DFT results

* 4H-SiC, hydrogen–arsenic defect pair (H_i–As_Si), Si k-site, spin moment 0 μB at q = +2, 1 μB at q = +1, not the ground-state structure at q = +2 but a metastable one: HSE06 (remark: one charge is never the lowest (negative U); the pair isn't bound at some charges; such values missed their lab check) relaxation energy (charge +2, from the geometry of charge +1) 1.36 eV
* monoclinic HfO2 (P21/c), C on O's site next to La on Hf's site, on the O site with 3 Hf neighbours at a mean 2.08 Å, net spin 1 μB at charge +2 and 2 μB at charge +1, in a metastable form at charge +1: r²SCAN (remark: it has rearranged away from the named sites; one charge is never the lowest (negative U); a lower electronic state was found; such values missed their lab check) relaxation energy (charge +2, from the geometry of charge +1) 1.00 eV, Huang Rhys factor (charge +2, from the geometry of charge +1) 29, effective phonon energy (charge +2, along the +2/+1 configuration coordinate) 28 meV, relaxation energy (charge +1, from the geometry of charge +2) 0.98 eV, Huang Rhys factor (charge +1, from the geometry of charge +2) 28, effective phonon energy (charge +1, along the +2/+1 configuration coordinate) 28 meV
* α-Al2O3, arsenic substituting for oxygen (AsO), total spin moment of 0 μB in the +3 charge state and 1 μB in the +2 charge state, with a metastable structure in the +3 charge state: r²SCAN (remark: it has rearranged away from the named sites; one charge is never the lowest (negative U); such values missed their lab check) relaxation energy (charge +3, from the geometry of charge +2) 1.75 eV, Huang Rhys factor (charge +3, from the geometry of charge +2) 39, effective phonon energy (charge +3, along the +3/+2 configuration coordinate) 39 meV, relaxation energy (charge +2, from the geometry of charge +3) 2.22 eV, Huang Rhys factor (charge +2, from the geometry of charge +3) 58, effective phonon energy (charge +2, along the +3/+2 configuration coordinate) 33 meV